Simulation summary

1. (010)-oriented orthorhombic Ag₂CuAl₄ surface [Imm2], 9.6 Å thin film: EAM (force field) (remark: doubtful: the cell's symmetry or starting geometry may have kept it from a lower structure) surface energy 1.08 J/m2
2. tetragonal Sr₅O₄ [I4/m]: HSE06 computed smallest direct gap 1.460 eV, hole mass (harmonic mean over directions) 0.595 m_e
3. (112̄0)-oriented rhombohedral Mg₄SeTe₃ surface [R3m], 11.2 Å thin film: r²SCAN electron affinity 3.10 eV
4. chalcopyrite CdSnP₂, Ta substituting for Sn, site fraction 1/8: SCAN net spin moment of the cell 1 μB, largest spin moment on one atom 0.505 μB